First-principles data

The neutral zirconium vacancy (VZr) in cubic Zr4Bi3 [I-43d, #220] (Zr-rich limit, 28-atom supercell) was studied in r2SCAN, where its defect formation enthalpy ΔHf equals 0.63 eV.

Within WC, a (010)-oriented surface of orthorhombic Fe2CoNi3 [Cmmm, #65] (5.2 Å slab) (remark: doubtful) is found to have a spin polarization near the Fermi level of -68.30 %.